Calculated properties

| Compound | System | Functional | Remark | B 1s binding energy shift with respect to the pristine bulk [eV] |
|---|---|---|---|---|
| zincblende boron nitride | substitutional sulfur on the nitrogen site, charge +1, atom: B with 3 N at 1.53 Å and 1 S at 1.78 Å, 1.8 Å from the defect | HSE06 ΔSCF on r2SCAN geometries | such values missed their lab check, which had only other elements | 0.58 |